## MgZnMnF6 (P-31c, no. 163)
r2SCAN+U results
average Bader charge of Mg: 1.79 e
average Bader charge of Zn: 1.51 e
average Bader charge of Mn: 1.68 e
average Bader charge of F: -0.83 e

## CsRbGeO2S (C2/m, no. 12)
r²SCAN results
average Bader charge of Cs: 0.85 e
average Bader charge of Rb: 0.84 e
average Bader charge of Ge: 2.07 e
average Bader charge of O: -1.33 e
average Bader charge of S: -1.10 e

## ScZr3Zn8 (R3m, no. 160)
r²SCAN results
average Bader charge of Sc: 1.39 e
average Bader charge of Zr: 1.09 e
average Bader charge of Zn: -0.58 e

## YMgGa (P-62m)
r²SCAN results
average Bader charge of Y: 1.51 e
average Bader charge of Mg: 1.38 e
average Bader charge of Ga: -2.89 e

## Mg17CuAl11 (Cm)
r²SCAN results
average Bader charge of Mg: 1.38 e
average Bader charge of Cu: -2.55 e
average Bader charge of Al: -1.90 e

## Ag5Au6In (Immm, no. 71)
r²SCAN results
average Bader charge of Ag: 0.19 e
average Bader charge of Au: -0.30 e
average Bader charge of In: 0.83 e

## Mg2Pd2Al3 (C2/m, no. 12)
r²SCAN results
average Bader charge of Mg: 1.58 e
average Bader charge of Pd: -3.21 e
average Bader charge of Al: 1.09 e

## NdAsS (Pnma, no. 62)
r²SCAN results
average Bader charge of Nd: 1.85 e
average Bader charge of As: -0.54 e
average Bader charge of S: -1.31 e

## Ca2YCu2Al7 (R-3m, no. 166)
r²SCAN results
average Bader charge of Ca: 1.25 e
average Bader charge of Y: 1.64 e
average Bader charge of Cu: -1.94 e
average Bader charge of Al: -0.04 e

## Au2ZnIn (P4mm, no. 99)
r²SCAN results
average Bader charge of Au: -0.62 e
average Bader charge of Zn: 0.49 e
average Bader charge of In: 0.74 e

## CsTlBeBr4 (P21/m, no. 11)
r2SCAN+rVV10 results
average Bader charge of Cs: 0.86 e
average Bader charge of Tl: 0.70 e
average Bader charge of Be: 1.69 e
average Bader charge of Br: -0.81 e

## MnIn2Se3S (P1, no. 1)
r2SCAN+rVV10 results
average Bader charge of Mn: 1.14 e
average Bader charge of In: 1.17 e
average Bader charge of Se: -0.84 e
average Bader charge of S: -0.98 e

## Na2HgCdF6 (P21/c, no. 14)
r²SCAN results
average Bader charge of Na: 0.91 e
average Bader charge of Hg: 1.31 e
average Bader charge of Cd: 1.49 e
average Bader charge of F: -0.77 e

## NiPdPuO6 (P-31c, no. 163)
r2SCAN+U results
average Bader charge of Ni: 1.44 e
average Bader charge of Pd: 1.47 e
average Bader charge of Pu: 2.65 e
average Bader charge of O: -0.93 e

## Ni2RhGe (P4/mmm, no. 123)
r²SCAN results
average Bader charge of Ni: 0.05 e
average Bader charge of Rh: -0.44 e
average Bader charge of Ge: 0.34 e

## Y2Au3In5 (Cmc21, no. 36)
r²SCAN results
average Bader charge of Y: 1.69 e
average Bader charge of Au: -1.44 e
average Bader charge of In: 0.19 e